Calculated properties

OH-terminated amorphous SiO2 (4.1 OH nm⁻²), band of the C-C stretch of CH3 bonded to C (mixed with the C-C stretch of CH2 bonded to C and Si; one mode per cell) at the reacting site after the step O-H* + O-Si(nPr)Cl2* → (O)2Si(nPr)Cl* + HCl (earlier: Si(nPr)Cl3 binds at O-H and loses Cl as HCl), in-plane cell area of 1.5 nm² by r2SCAN+rVV10 (remark: not checked against measurements; one small patch, and a learned potential made the glass; the product may have lower forms) -> infrared band strength per cell for out-of-plane polarisation 5.1 km/mol
pristine Si(100) in the p(2×2) asymmetric-dimer structure, band of the symmetric Hf-C stretch of CH bonded to two C and Hf (one mode per cell) at the reacting site after the step HfCp(NMe2)3 → Hf(C5H5)(NMe2)2* + NMe2*, in-plane cell area of 1.2 nm² by DFT (PBEsol) (remark: not checked against measurements; the product may have lower forms; rough, from few k-points) -> IIR per cell (in-plane, x + y) 2.1 km/mol